Calculated properties

pristine copper (111) substrate, surface Cu atom (bonded to 9 Cu, and to O of the adsorbate; 0.1 Å above the adsorbate-free surface's top heavy atom) beside intact adsorbed H2O2, θ = 1.14 nm⁻² / r²SCAN+rVV10 (remark: at best metastable, as a reacted form is lower) / shortest Cu-Cu bond distance 2.53 Å / upper end of the Cu–Cu bond-length range 2.55 Å / surface–adsorbate Cu–O bond length 2.17 Å